DFT results

| Crystal | Symmetry | Case | Theory | Remark | Result | observed |
|---|---|---|---|---|---|---|
| NbZrSiC | No. 187 | at the lattice parameters of ZrNbAlC | r²SCAN-L | - | near-Fermi-level density of states (DOS, window half-width ≈ 0.2 eV) 0.526 states/eV per atom | - |
| antiperovskite PtMn₃N | - | - | rVV10 | not the ground state | near-Fermi-level density of states (DOS, window half-width ≈ 0.2 eV) 0.828 states/eV per atom; spin polarization near EF 43.55 %; highest spin moment of any atom 3.049 μ_B | - |
| Ga₄PN₃ | No. 160 | - | r²SCAN | - | near-Fermi-level density of states (DOS, window half-width ≈ 0.2 eV) 0.049 states/eV per atom | - |
| tau-MnAl | P4/mmm | - | HSE | - | near-Fermi-level density of states (DOS, window half-width ≈ 0.2 eV) 0.330 states/eV per atom; spin polarization near EF -41.93 %; highest spin moment of any atom 3.904 μ_B | MnAl (τ, P4/mmm): ordered moment 1.94 μB (for Mn) |
| Al₃Ag₅ | No. 65 | - | HSE | - | near-Fermi-level density of states (DOS, window half-width ≈ 0.2 eV) 0.180 states/eV per atom | - |
| MnPt | No. 221 | - | r²SCAN+SOC | not the ground state | near-Fermi-level density of states (DOS, window half-width ≈ 0.2 eV) 0.392 states/eV per atom; highest spin moment of any atom 4.102 μ_B; largest orbital moment magnitude on any atom 0.066 μ_B | MnPt (P4/mmm): ordered moment 4.3 μB (for Mn, neutron diffraction) |
| W₂Hf₃ | No. 166 | - | vdW-DF3-opt2 | - | near-Fermi-level density of states (DOS, window half-width ≈ 0.2 eV) 0.899 states/eV per atom | - |
| InCuAu₄ | No. 12 | at the lattice parameters of Au₄AgIn | optB86b-vdW | - | near-Fermi-level density of states (DOS, window half-width ≈ 0.2 eV) 0.330 states/eV per atom | - |
| Pt₃Y₂Si | No. 166 | at the lattice parameters of Y₂Rh₃Si | HSE | - | near-Fermi-level density of states (DOS, window half-width ≈ 0.2 eV) 0.333 states/eV per atom | - |
| Sr2Zn4InGaGe2 | Amm2 | - | r²SCAN+SOC | - | near-Fermi-level density of states (DOS, window half-width ≈ 0.2 eV) 0.223 states/eV per atom | - |
| Ga5N2Sb3 | R3m | - | HSE | - | near-Fermi-level density of states (DOS, window half-width ≈ 0.2 eV) 0.142 states/eV per atom | - |
| LaCa | R-3m | - | SOGGA11 | - | near-Fermi-level density of states (DOS, window half-width ≈ 0.2 eV) 1.934 states/eV per atom; Fermi velocity averaged over the Fermi surface 2.480 10⁵ m/s; direction-averaged ωp 3.484 eV; intraband plasma energy for polarisation parallel to the basal plane 3.591 eV; Drude plasma frequency for light polarized along c 3.259 eV; directionally averaged resistivity–mean free path product 12.18 10⁻¹⁶ Ω m² | - |